DFT results

Compound	Space group	System	Method	Distance from the Ba atom to its nearest neighbour, C (charge +2) [Å]	Displacement of the Ba atom from the lattice site (charge +2) [Å]	Distance from the Ba atom to its nearest neighbour, C (charge +1) [Å]	Displacement of the Ba atom from the lattice site (charge +1) [Å]	Distance from the Ba atom to its nearest neighbour, C (charge 0) [Å]	Displacement of the Ba atom from the lattice site (charge 0) [Å]
3C-SiC	F-43m	Ba on Si's site	hybrid DFT (HSE06)	2.38	0.01	2.37	0.16	2.32	0.30